compound	space group	functional	calculated energy band gap [eV]	measured
titanium trialuminide (TiAl3)	Pmmm, no. 47	HISS	0.00	TiAl3 (phase not stated): band gap = 0 eV (metallic, no gap)